Within RPBE, diffusion of the pair of substitutional Ta and a vacancy on Si sites along the coincidence interface of tetragonal MoSi2(110) with Ti-terminated TiN(111) (domain-matched at 4:9 surface unit cells, 0.1° twist, TiN carrying strains of 0.9% and 0.6%) (remark: the same calculation in r2SCAN missed its lab check; an idealized interface; may be too low, as the bulk's cell is small) is found to have a migration barrier in the easiest direction minus the bulk's, plus the segregation energy of -0.39 eV.